Calculated properties

Q: What does RPBE//rev-vdW-DF2 give for the reaction 27 Mo2N(s) + Mo((CH3)3CN)2(N(CH3)2)2(g) → 12 Mo2C(s) + 31 MoN(s) + 15 H2(g) (remark: this method missed its lab check, putting depositions too far uphill)?
A: The electronic energy of reaction is -1.00 eV, the Gibbs free energy change at 200 °C for gaseous reactants and products each at 1 bar is -10.33 eV, the Gibbs free energy change at 300 °C for gaseous reactants and products each at 1 bar is -11.56 eV and the Gibbs free energy change at 400 °C for gaseous reactants and products each at 1 bar is -12.79 eV.

Task: estimate the r2SCAN ΔSCF on r2SCAN+rVV10 geometries result for an O atom (in HO2; bonded to O, and to 3 La of the surface) of the adsorbed product of the step OH* + H2O2 → OOH* + H2O on hydroxylated hexagonal La2O3(0001) surface at a coverage of 10.0 OH nm⁻² (surface coverage 0.83 nm⁻²) (remark: its lab check passed, but had no case like this; one of several forms of this termination; the surface is metastable, as it has a lower form; the product may have lower forms; a little less sure, as it converged slowly).
Answer: O 1s binding energy (referenced to the vacuum level of the adsorbate-free surface, calibrated to one measured line) 535.20 eV

Q: What does DFT-r2SCAN give for Mg on Al's site next to N on O's site in rhombohedral LaAlO3 [R-3c] (charge +2, C1 symmetry, atom: the defect's N, with 2 O, 1 Al and 2 La as neighbours)?
A: The highest local vibrational mode (LVM) frequency with only this atom allowed to move is 727 cm-1, the Einstein-oscillator wavenumber ν̃_E for one atom vibrating along its second-stiffest axis in an otherwise rigid lattice is 634 cm-1 and the Einstein wavenumber along the softest principal axis (all other atoms fixed) is 526 cm-1.

Q: What does PBE0-D3(BJ)//ωB97X-D3(BJ) give for the gas-phase dissociative electron attachment e⁻ + VEt4 → VEt3⁻ (rearranged) + C2H5 (remark: not checked against measurements)?
A: The thermodynamic threshold energy at 0 K is 1.11 eV.

Task: estimate the HSE06 ΔSCF result for a Si atom (bonded to 1 N at 1.78 Å and 3 C at 1.86 to 1.91 Å; 4.7 Å from the defect's centre; 2.2 Å into the 4H-SiC from the interface) at interstitial H (charge -1; 6.8 Å into the 4H-SiC from the interface) in a stack of SiO2/4H-SiC(11-20) system with nitrogen incorporation (remark: atoms' shifts narrowly missed their lab check; one small model of the interface; the frozen core made Si's shifts 12% too large in test molecules).
Answer: Si 2p BE shift (reference: mean peak position inside defect-free 4H-SiC) 0.00 eV

Q: What does HSE06 at r2SCAN's lattice give for V(N)-O(N) in aluminum nitride (AlN) (Cs geometry, charge q = -1)?
A: The average distance between the defect O atom and 2 neighboring Al atoms is 1.820 Å.

Task: estimate the HISS result for H_i defect in amorphous In-Sn-Zn oxide, cation ratio In:Sn:Zn = 3:1:2 (sample #3, 145 atoms) (remark: a learned potential made the glass; the activation energy is too high, to judge by measurements on In-Ga-Zn oxides).
Answer: long-range migration enthalpy Em from the ground-state site, q = +1 1.17 eV

Q: What does rev-vdW-DF2//r2SCAN+rVV10 give for the reaction Hf(acac)2* + F* + Sn(acac)2(g) → Hf(acac)3* + SnF(acac)(g) at a top Hf atom (originally bonded to 6 F) on HfF4 (-111) surface (surface unit cell of 1.78 nm²) (remark: not checked against measurements; a state may be metastable)?
A: The reaction energy of ligand uptake is 0.43 eV.

Task: estimate the DFT-HSE06 result for the point defect Bi(B) in monoclinic Al7 B1 N8 [Cm] (atomically ordered alloy).
Answer: 0–0 transition energy for electron capture starting from charge state +1 3.12 eV, structural relaxation energy after a defect of charge +1 captures an electron 0.72 eV, mean phonon energy ħω for electron capture at q = +1 83 meV, Huang–Rhys factor (lower bound) for electron capture in the +1 charge state 8.7, configuration-coordinate crossing-point barrier for electron capture by the +1 charge state 2.00 eV and peak photon energy emitted if electron capture by the +1 charge state is radiative 2.40 eV

Task: estimate the r2SCAN on HSE06 geometries result for Al on Ti's site next to F on O's site in tetragonal SrTiO3 [I4/mcm] (charge +1, spin 1/2, on the O site with 4 Sr and 2 Ti at a mean 2.49 Å, about C1 symmetry, nucleus: O with 1 Al at 1.87 Å, 1 Ti at 2.18 Å and 3 Sr at 2.72 to 2.82 Å, with the most spin, mean of 2 alike) (remark: some of the distortion may be the host's own; in a test radical the isotropic part was over 25% off the all-electron value).
Answer: ¹⁷O isotropic hyperfine coupling constant -59.6 MHz and uniaxial hyperfine constant b of the oxygen-17 nucleus (A∥ = a + 2b) -64.8 MHz

Q: What does PBEsol on r2SCAN geometries give for iron diffusing interstitially in hexagonal Al1 N1 Ti2 [P63/mmc]?
A: The m_Fe at the TS is 1.20 Bohr magnetons.

Q: What does HSE06 on r2SCAN geometries give for an O atom (bonded to 1 In, 1 Ga and 2 Zn at 1.90 to 2.28 Å) in In-Ga-Zn oxide (amorphous, 5:1:6 metal atomic ratio) (no defects, quench #5) (remark: such values missed their lab check; a learned potential made the glass; the sign means little, as η is near 1)?
A: The C_Q (e²qQ/h) of ¹⁷O is 1.99 MHz.

Task: estimate the LAK on r2SCAN geometries result for an H atom (of a hydroxyl; nearest O at 0.993 and 1.83 Å; its O has Ga at 1.90 Å (which has 5 O), Zn at 2.10 Å (4 O), Zn at 2.13 Å (4 O)) at interstitial H (charge +1; as a hydroxyl; nearest metals Ga at 2.3 Å, Zn at 2.4 Å, Zn at 2.5 Å, Zn at 2.5 Å and Ga at 2.9 Å) in a-InGaZnO4 at a low density of 5.53 g/cm³ (remark: such values missed their lab check, which had only other elements; a learned potential made the glass).
Answer: ²H NMR quadrupolar coupling parameter C_Q 0.211 MHz and asymmetry parameter η of the electric field gradient tensor 0.10

Q: What does DFT-PBEsol give for hexagonal cobalt (Co) [P63/mmc] (tensile loading in the [10-10] direction, uniaxial stress state) (remark: past the first instability in PBEsol)?
A: The smallest cobalt–cobalt separation at maximum stress between atoms that were neighbours at zero strain is 2.38 Å and the d_max(Co–Co) at peak stress over the neighbour pairs of the undeformed lattice is 2.86 Å.

Task: estimate the rev-vdW-DF2 result for SiH2Cl adsorbed on Ru/Si-terminated CsCl-type RuSi(110) precovered with 2.1 tmm per nm² (0.97 nm² cell, tmm: trimethylenemethane) (remark: this method missed its lab check on clean surfaces).
Answer: formation energy taking SiH4(g), HCl(g) and H2(g) as reference states -2.39 eV and change in adsorbate binding energy from the clean surface (positive = weakened, negative = strengthened) -0.16 eV

Task: estimate the RPBE//r2SCAN+rVV10 result for the reaction 1/2 N2(g) → N(surface) on InP (110) surface, bare before adsorption, with 4.1 × 10¹⁴ N atoms/cm² adsorbed (surface unit cell of 1.47 nm²) (remark: r2SCAN+rVV10 missed its lab check on metals; a rebuilt layer, which a real surface needn't reach).
Answer: mean reaction energy between zero coverage and this coverage 0.52 eV and mean energy change of the reaction on going from 2.7 nm⁻² to this coverage 0.62 eV

Task: estimate the r2SCAN ΔSCF on r2SCAN+rVV10 geometries result for a C atom (in C6H20HfN3O3Zr; bonded to 3 H and N; one of 6 alike) of the adsorbed product of the step Hf-O-H* + Zr(NMe2)4 → Hf-O-Zr(NMe2)3* + HNMe2 (earlier: HfCl4 binds at O-H and loses Cl as HCl, then H2O replaces the grafted group's Cl with OH, releasing HCl (three times)) on hydroxylated α-cristobalite SiO2(101) (single silanols, 4.9 OH/nm²) (surface coverage 0.61 nm⁻²) (remark: not checked against measurements; the product may have lower forms).
Answer: ΔBE C 1s vs. isolated Zr(NMe2)4 molecule (C bonded to 3 H and N, 8-atom average) -0.13 eV, initial-state part of the C 1s shift (relative to C bonded to 3 H and N in gaseous Zr(NMe2)4, a mean over 8 such atoms) 0.49 eV and final-state contribution to the C 1s core-level binding-energy shift relative to C bonded to 3 H and N in gas-phase Zr(NMe2)4, averaged over 8 such atoms -0.62 eV

Q: What does rev-vdW-DF2 give for iridium(1,3-cyclohexadiene)(cyclo-C(CH2CH2)CHCHCHCH) adsorbate on the Ir(100) surface (chd: 1,3-cyclohexadiene) (remark: this method missed its lab check; an adsorbate's ring lies on the surface, and has nearly left its metal; some starts fell apart, so it may be short-lived)?
A: The formation energy with Ir(s), CH4(g) and H2(g) as reference states is 9.04 eV.

Q: What does PBEsol on HSE06 geometries give for Zn(Ga)-F(N) in gallium nitride (GaN) (charge 0, spin 1/2, about C1 symmetry, nucleus: N with 4 Ga at 1.93 to 1.95 Å, 1.95 Å from the atom with the most spin) (remark: this charge is never the stable one)?
A: The isotropic hyperfine parameter A_iso of ¹⁴N is 32.2 MHz, the ¹⁴N anisotropic hyperfine constant b (A∥ = a + 2b) is 2.91 MHz, the ¹⁴N quadrupole coupling constant e²qQ/h is 0.21 MHz and the ∫(ρ↑ − ρ↓) dV over the atom's Voronoi cell is 0.070 electrons.

Q: What does rev-vdW-DF2 give for the reaction Co(tmeda)Cl2* → Co(CH3N(CH2)CH2CH2N(CH3)CH3)Cl2* + H* on Co/Si-terminated CoSi(100) precovered with 5.1 CH3 per nm² (1.56 nm² cell, tmeda: tetramethylethylenediamine) (remark: the barrier may be too low, as DFT didn't follow the whole path)?
A: The transition-state C–H bond length for the bond being broken is 1.43 Å, the magnitude of the imaginary vibrational wavenumber at the saddle point, slab kept rigid is 621 cm-1, the net Bader charge of the adsorbate at the transition state is -0.47 e and the E_ZPE(TS) − E_ZPE(IS) is -0.15 eV.

Q: What does r2SCAN+rVV10//rev-vdW-DF2 give for the reaction CH3CH(CH3)NC(CH3)N* → CH3CH(CH3)NCCH3* + N* on Al/Cu-terminated θ-CuAl2(101) (remark: not checked against measurements; the surface itself rearranges)?
A: The ΔEr (each adsorbed species calculated separately) is 0.06 eV.

Q: What does DFT-r2SCAN give for an O atom (bonded to 3 In and 1 Zn; 3.19 Å from the defect) at an O vacancy with one H 2.2 Å away (charge -1; as H on metal; the missing O was bonded to 2 Ga and 1 Zn; the metals nearest to the vacant site are Ga at 1.6 Å, Zn at 1.7 Å, Ga at 2.7 Å, Zn at 3.1 Å and Zn at 3.2 Å) in In-Ga-Zn oxide (amorphous, 1:1:2 metal atomic ratio) (remark: not checked against measurements; a learned potential made the glass; metals trap two of the electrons, and in HSE06 such forms are almost never as stable as charge +1; includes a lasting rearrangement of the glass; without the cell's charged background, about 0.2 eV higher per unit of positive charge; with the core hole its sign may differ)?
A: The initial-state O 1s core-level binding energy shift relative to the O average in the defect-free film is -0.20 eV and the initial-state O 1s core-level shift (CLS) from the same atom's binding energy in the pristine structure is -0.07 eV.

Q: What does r2SCAN ΔSCF on r2SCAN+rVV10 geometries give for a C atom (in C6H16N2Ti; bonded to 2 H, N and C; one of 2 alike) of the adsorbed product of the step O-H* + O-Ti(NEtMe)3* → (O)2Ti(NEtMe)2* + HNEtMe (earlier: Ti(NEtMe)4 binds at O-H and loses NEtMe as HNEtMe) on hydroxylated anatase TiO2(001), with 4.7 terminal OH per nm² (coverage 0.78 per nm²) (remark: its lab check passed, but had no case like this; the real surface's full reconstruction is left out; the product may have lower forms)?
A: The C 1s binding energy (referenced to the vacuum level of the adsorbate-free surface, calibrated to one measured line) is 290.98 eV.

Q: What does r2SCAN+rVV10 give for V_O + H near the interface of amorphous HfO2 on single-layer MoS2 (1.1 Å deep in a-HfO2, measured from interface 1) (remark: one site in one model; one charge is only metastable; the passivant doesn't stay bonded at the defect; includes a wider rearrangement of the stack; the same calculation in HSE06 missed its lab check)?
A: The (+3/+2) charge transition level above the VBM of monolayer MoS2 is 5.39 eV, the (+3/+1) charge transition level above the VBM of monolayer MoS2 is 1.96 eV and the (+2/+1) charge transition level above the VBM of monolayer MoS2 is -1.46 eV.

Q: What does DFT-HSE06 give for platinum diffusing interstitially in zinc oxide (ZnO) (path: the lowest for long-range travel within one plane, charge 0) (remark: a rival form or path lies close; not checked against measurements)?
A: The pressure derivative of the migration barrier, dE_m/dP is -0.1 Å³, the rate of change of the diffusion barrier with equibiaxial tensile strain in the (001) plane is -61 meV/%, the min. dE_m/dε over orientations (uniaxial stress ∥ [100], tensile ε > 0) is -41 meV/% and the (∂Em/∂ε)_max over orientations, uniaxial stress along [100], tension positive is 1 meV/%.

Q: What does harmonic transition-state theory on optB88-vdW//rev-vdW-DF2 give for the reaction MoO2I2* → MoO2I* + I* on Mo(321) precovered with 7.2 CH3 per nm² (1.11 nm² cell) (remark: the same calculation in rev-vdW-DF2 missed its lab check on clean surfaces' barriers; the layer rearranges into a higher form than its reference, and a lower one may exist; the search may have missed a lower arrangement of the layer; no saddle, and the path may rise further; may be too fast, as any rise to the separated fragments isn't counted)?
A: The lg(k_fwd/s⁻¹) at 200 °C is 3.8, the lg(k_fwd/s⁻¹) at 300 °C is 5.3, the lg(k_fwd/s⁻¹) at 400 °C is 6.3 and the log10 of the reactive sticking coefficient at 300 °C, neglecting site blocking by the layer is 0.0.

Q: What does r2SCAN+rVV10 give for a shorted capacitor of wurtzite Al0.67Sc0.33N (0001) between Ti-ended TiN(111) electrodes (8 cation planes thick, ordered alloy with zigzag chains of the rarer cation, rock-salt TiN strained to fit the film, abrupt single-domain model, with Nb in place of the metal of the electrode's first plane at its top interface, polarized away from the top interface, planes counted from the interface that the polarization points away from) (remark: not checked against measurements; the electrode is strained by up to 5.6%)?
A: The Bader charge averaged over the cations in cation plane 1 is 2.16 e, the Bader charge averaged over the cations in cation plane 2 is 2.23 e, the Bader charge averaged over the cations in cation plane 3 is 2.23 e, the Bader charge averaged over the cations in cation plane 4 is 2.22 e, the Bader charge averaged over the cations in cation plane 5 is 2.23 e and the Bader charge averaged over the cations in cation plane 6 is 2.23 e.

Q: What does HSE06 on r2SCAN geometries give for an O atom (bonded to 2 In and 1 Ga at 1.80 to 2.18 Å) in amorphous indium-gallium oxide (1:5 In:Ga) (no defects, quench #8) (remark: such values missed their lab check; a learned potential made the glass)?
A: The C_Q (e²qQ/h) of ¹⁷O is 3.97 MHz.

Q: What does DD-r2SCAN give for N(i)-Ti(Hf) in m-hafnium oxide (total spin moment of 1 μB in the 0 charge state and 0 μB in the -1 charge state) (remark: one charge is never the lowest (negative U); such barriers missed their lab check, and real ones can be far lower)?
A: The classical thermal barrier for electron capture from the 1D configuration-coordinate model, starting charge state 0 is 0.73 eV and the Marcus activation energy for electron capture by the defect in charge state 0 is 0.63 eV.

Task: estimate the DD-PBE0 on HSE06 geometries result for H(i)-Si(Ga) in gallium phosphide (GaP) (charge +1, spin 1/2, about C3v symmetry, nucleus: P with 4 Ga at 2.34 to 2.36 Å, 3.56 Å from the atom with the most spin, mean of 3 alike) (remark: this charge is never the stable one; the isotropic part lacks core polarization).
Answer: A_iso(³¹P) 30.4 MHz and dipolar ³¹P hyperfine coupling T (A∥ = A_iso + 2T) 3.97 MHz

Q: What does r2SCAN on PBEsol geometries give for randomly distributed substitutional Ni on Si sites in orthorhombic dinickel silicide (Ni2Si) [Pnma] (defect site fraction 12.0/100 overall, 36% on Si sites, spin-polarized with FM initial guess) (remark: a cell changed shape, which a film might not allow; this functional tends to overestimate metals' moments)?
A: The density of states at the Fermi level is 0.81 states/(eV atom).

Q: What does PBE0-D3(BJ)//ωB97X-D3(BJ) give for the SnClI···SiH2ClI product complex formed by gas-phase ligand exchange between SnCl2 and SiH2I2 (S = 0) (remark: not checked against measurements)?
A: The ΔH(298 K) relative to separated reactants is -55.9 kJ mol⁻¹.